HSE06 predicts that SnPb5SeTeS4 (Pm) has a calculated band gap of 0.81 eV.
HISS gives a (11-20)-oriented ordered Mg₀.₂₅Cd₀.₅Zn₀.₂₅Se surface (P3m1, No. 156) (6.3 Å film) a calculated band gap of 3.32 eV.
HLE16 gives a (001)-oriented CuPbAsO₄ surface (P-1, No. 2) (15.0 Å film) a calculated band gap of 2.50 eV.
HSE06 gives a (001) slab of niobium (Nb) (about 14 Å thick) a calculated band gap of 0.00 eV.
HISS gives the (11-20) surface of Sc2SbTe (R-3m) (4.1 Å film) a calculated band gap of 0.00 eV.
HSE06 gives a (11-20)-oriented CoPt₃ surface (R-3m, No. 166) (8.2 Å film) a calculated band gap of 0.00 eV.
r2SCAN gives a (110) film of MoMnAs (about 8 Å thick (on the ordered crystal's own axes)) (remark: doubtful) a calculated band gap of 0.00 eV.
HSE06 gives ordered Ga₀.₂₅Al₀.₇₅P₀.₇₅As₀.₂₅ (P3m1, No. 156) a calculated band gap of 2.22 eV.